Simulation summary

- Si(100)-(2×1), with one H on each dimer atom, Sb atom (in C4H12N2Sb; bonded to 2 N, and to Si of the surface) of the adsorbed product of the step Si-H* + Sb(NMe2)3 → Si-Sb(NMe2)2* + HNMe2, coverage 0.85 per nm²: r2SCAN ΔSCF on r2SCAN+rVV10 geometries (remark: not checked against measurements; the product may have lower forms; less sure, as electrons probably drifted into a level that the hole pulls down) core-level Sb 3d5/2 binding-energy shift (relative to Sb bonded to 3 N in gaseous Sb(NMe2)3) -1.39 eV, final-state (screening) part of the Sb 3d5/2 shift (relative to Sb bonded to 3 N in gaseous Sb(NMe2)3) -1.77 eV
- bare Cu(111) slab, Sb atom (bonded to 3 Cu of the surface) of reacted SbBr3 (split into Sb (on Cu) and 3 × Br (on Cu)), adsorbed at an areal density of 1.14/nm²: r2SCAN ΔSCF on r2SCAN+rVV10 geometries (remark: not checked against measurements; other products may be lower) XPS chemical shift of Sb 3d5/2 vs. Sb bonded to 3 Br in SbBr$_3$(g) (adsorbate-free surface work function added) -5.47 eV, Sb 3d5/2 binding-energy shift excluding final-state relaxation, with the pre-adsorption surface work function added (reference: Sb bonded to 3 Br in gas-phase SbBr$_3$) -2.07 eV, final-state (FS) term of the Sb 3d5/2 CLS (ref. Sb bound to 3 Br in SbBr$_3$ gas, adsorbate-free surface WF added) -3.40 eV